DFT results

According to mBJ, rhombohedral bismuth ferrite in R3c ([0001] axis strained by -1.5%, remaining dimensions unchanged) has a computed minimum direct energy gap of 2.407 eV.
At the LDA level, Cs4ZnP2 in R-3m shows a conduction-band effective mass of 0.28 m_0.